DFT results

## free-standing (101) slab of tetragonal (P42/nmc) ZrO2 with 6 cation layers, indexed to 3.6 Å × 3.6 Å × 5.2 Å, uncovered surfaces, 1 Hf for Zr per 45 Å² of cell area, dopants mid-slab
one-shot HSE06 on r²SCAN+rVV10 orbitals and geometries results
remark: not checked against measurements; the k-mesh can miss a band edge
average ionization potential of the two surfaces: 7.88 eV
electron affinity referenced to the mean vacuum level of the two surfaces: 2.42 eV
calculated band gap (counting any surface states): 5.46 eV

## free-standing (112) slab of tetragonal (P42/nmc) HfO2 with 8 cation layers, indexing cell: 3.6 × 3.6 × 5.2 Å, adsorbate: O (as peroxide), coverage per face: 1 O per 36 Å² cell
HSE06 on r²SCAN+rVV10 geometries results
remark: this method missed its lab check; the k-mesh can miss a band edge
IE from the bulk valence band edge (two-face mean): 8.32 eV